| crystal | space group | system | experiment | theory | result |
|---|---|---|---|---|---|
| SrZn2Ga2 | I4/mmm | - | - | r2SCAN | ρ_calc 5.91 g/cm3; decomposition energy (negative if stable) -1 meV/atom; atomisation energy per atom 2.50 eV/atom; DOS at the Fermi level 0.31 per eV per atom |
| CaOs3B2 | P6/mmm | - | - | r2SCAN | ρ_calc 13.15 g/cm3; atomisation energy per atom 6.61 eV/atom; DOS at the Fermi level 0.787 per eV per atom |
| LiPSe3 | C2/m | - | - | r2SCAN | ρ_calc 3.77 g/cm3; atomisation energy per atom 3.02 eV/atom |
| Al3Ge5Si2As2 | P-4m2 | - | - | r2SCAN | ρ_calc 4.00 g/cm3; decomposition energy (negative if stable) 36 meV/atom; atomisation energy per atom 3.94 eV/atom; DOS at the Fermi level 0.09 per eV per atom |
| monoclinic V6C5 | C2/m | - | - | r2SCAN | ρ_calc 5.70 g/cm3; decomposition energy (negative if stable) -21 meV/atom; atomisation energy per atom 6.67 eV/atom; DOS at the Fermi level 0.56 per eV per atom |
| BaLaCuS3 | P21/m | - | - | r2SCAN | ρ_calc 4.56 g/cm3; decomposition energy (negative if stable) 37 meV/atom; atomisation energy per atom 5.08 eV/atom |
| Ba3BiN | R3m | - | - | r2SCAN+rVV10 | ρ_calc 6.30 g/cm3; atomisation energy per atom 3.84 eV/atom |
| Hf3Re | Immm | - | - | PBEsol | ρ_calc 15.44 g/cm3; DOS at the Fermi level 0.78 per eV per atom |
| CuScSeS | P3m1 | - | - | r2SCAN | ρ_calc 4.74 g/cm3; decomposition energy (negative if stable) 9 meV/atom; atomisation energy per atom 4.74 eV/atom |
| NaMgIn2 | P4/mmm | - | - | r2SCAN | ρ_calc 4.73 g/cm3; decomposition energy (negative if stable) 20 meV/atom; atomisation energy per atom 2.08 eV/atom; DOS at the Fermi level 0.34 per eV per atom |
| scandium aluminate | R3c | - | ScAlO3 (perovskite, Pnma): density = 4.28 g/cm³ | r2SCAN | ρ_calc 4.08 g/cm3; decomposition energy (negative if stable) 54 meV/atom; atomisation energy per atom 6.76 eV/atom |
| V2HO | R-3m | no spin | - | r2SCAN | ρ_calc 6.14 g/cm3; atomisation energy per atom 4.79 eV/atom; DOS at the Fermi level 0.812 per eV per atom |
| ordered Ta1.5Nb1.5Te4 | P-6 | - | - | r2SCAN+rVV10 | ρ_calc 8.46 g/cm3; decomposition energy (negative if stable) 25 meV/atom; atomisation energy per atom 5.12 eV/atom; DOS at the Fermi level 0.44 per eV per atom |
| K2Pb2S3 | C2/c | - | - | r2SCAN | ρ_calc 4.15 g/cm3; decomposition energy (negative if stable) -23 meV/atom; atomisation energy per atom 3.29 eV/atom |
| LaCo2B2N | I4/mmm | - | - | r2SCAN | ρ_calc 7.34 g/cm3; decomposition energy (negative if stable) 73 meV/atom; atomisation energy per atom 5.78 eV/atom; DOS at the Fermi level 0.19 per eV per atom |
| SrAl2H2 | P-3m1 | - | - | r2SCAN | ρ_calc 2.83 g/cm3; decomposition energy (negative if stable) 15 meV/atom; DOS at the Fermi level 0.05 per eV per atom |
| RbEuS2 | R-3m | - | - | r2SCAN | ρ_calc 4.31 g/cm3; decomposition energy (negative if stable) 32 meV/atom; atomisation energy per atom 4.04 eV/atom; DOS at the Fermi level 0.66 per eV per atom |
| La2NI3 | C2/c | - | - | r2SCAN | ρ_calc 5.62 g/cm3; decomposition energy (negative if stable) 47 meV/atom; atomisation energy per atom 4.55 eV/atom |
| Ti2NbN3 | P63/mmc | - | - | r2SCAN | ρ_calc 6.46 g/cm3; decomposition energy (negative if stable) 2 meV/atom; atomisation energy per atom 6.77 eV/atom; DOS at the Fermi level 0.32 per eV per atom |
| Sr2Pd2Zn | Immm | - | - | r2SCAN | ρ_calc 6.27 g/cm3; decomposition energy (negative if stable) -10 meV/atom; atomisation energy per atom 3.26 eV/atom; DOS at the Fermi level 0.47 per eV per atom |
| BeSbBr4 | P-42c | - | - | r2SCAN+rVV10 | ρ_calc 4.26 g/cm3; decomposition energy (negative if stable) 52 meV/atom; atomisation energy per atom 2.91 eV/atom; DOS at the Fermi level 0.04 per eV per atom |
| NbTeI | Cm | - | - | r2SCAN+rVV10 | ρ_calc 6.50 g/cm3; decomposition energy (negative if stable) 42 meV/atom; atomisation energy per atom 4.15 eV/atom |
| D022 TaPt3 | I4/mmm | - | - | r2SCAN+rVV10 | ρ_calc 20.61 g/cm3; decomposition energy (negative if stable) 11 meV/atom; atomisation energy per atom 7.44 eV/atom; DOS at the Fermi level 0.35 per eV per atom |
| LiVPO4 | P4122 | - | - | r2SCAN+U | ρ_calc 3.89 g/cm3; decomposition energy (negative if stable) 47 meV/atom |